PW6B95-D3(BJ)//ωB97X-D3(BJ) predicts that the vapor-phase conversion of HfH3(CH3O) and SiH4 into HfH4 and SiH3OCH3 by exchange of ligands (remark: not checked against measurements) has a reaction enthalpy ΔH_r (298 K) of 143.3 kJ mol⁻¹.
ωB97M-V//ωB97X-D3(BJ) gives the gas-phase conversion of the N,N'-dimethylacetamidinate complex Ir(Me-amd)(CO)2 to IrH(Me-amd)(CH3O)(CO)2 by oxidative addition of CH3OH (Me-amd: N,N'-dimethylacetamidinate) (remark: this method missed its lab check on transition metals' reaction enthalpies; a species has a lower, rearranged form) a reaction enthalpy ΔH_r (298 K) of 11.6 kJ mol⁻¹, a molar Gibbs energy change on reaction at 100 °C and a pressure of 1 bar of 79.5 kJ mol⁻¹, a molar Gibbs energy change on reaction at 200 °C and a pressure of 1 bar of 97.6 kJ mol⁻¹, a molar Gibbs energy change on reaction at 300 °C and a pressure of 1 bar of 115.4 kJ mol⁻¹ and a molar Gibbs energy change on reaction at 400 °C and a pressure of 1 bar of 133.0 kJ mol⁻¹.
ωB97M-V//ωB97X-D3(BJ) predicts that the homogeneous gas-phase protolytic reaction between NbI5 and H2O2 producing Nb(OOH)I4 and HI (remark: this method missed its lab check on transition metals' reaction enthalpies) has a reaction enthalpy ΔH_r (298 K) of -43.7 kJ mol⁻¹, a molar Gibbs energy change on reaction at 100 °C and a pressure of 1 bar of -38.1 kJ mol⁻¹, a molar Gibbs energy change on reaction at 200 °C and a pressure of 1 bar of -37.3 kJ mol⁻¹, a molar Gibbs energy change on reaction at 300 °C and a pressure of 1 bar of -36.8 kJ mol⁻¹ and a molar Gibbs energy change on reaction at 400 °C and a pressure of 1 bar of -36.6 kJ mol⁻¹.
PBE0-D3(BJ)//ωB97X-D3(BJ) predicts that the insertion reaction B(CH3)3 + SiF2 → CH3B(CH3)SiF2CH3 in the gas phase has a reaction enthalpy ΔH_r (298 K) of -129.6 kJ mol⁻¹.
PBE0-D3(BJ)//ωB97X-D3(BJ) predicts that the homogeneous gas-phase protolytic reaction between Sn(CH3)2(OH)2 and H2O producing Sn(CH3)(OH)3 and CH4 has a reaction enthalpy ΔH_r (298 K) of -43.2 kJ mol⁻¹.
CCSD(T)//ωB97X-D3(BJ) gives the gas-phase ligand exchange PtH2(CH3)Cp + SiH4 → PtH3Cp + SiH3CH3 (remark: not checked against measurements) a reaction enthalpy ΔH_r (298 K) of -63.9 kJ mol⁻¹.
PBE0-D3(BJ)//ωB97X-D3(BJ) predicts that the homogeneous gas-phase protolytic reaction between Mo(OH)2F4 and H2O producing Mo(OH)3F3 and HF (remark: the same calculation in ωB97M-V missed its lab check on transition metals' reaction enthalpies) has a reaction enthalpy ΔH_r (298 K) of 16.5 kJ mol⁻¹.
PW6B95-D3(BJ)//ωB97X-D3(BJ) gives the gas-phase reaction Rh(hfac)(CO) + Si2H6 → Rh(SiH3)2(hfac)(CO) (hfac: hexafluoroacetylacetonate) (remark: the same calculation in ωB97M-V missed its lab check on transition metals' reaction enthalpies; the bond is only partly broken in the product) a reaction enthalpy ΔH_r (298 K) of -199.3 kJ mol⁻¹.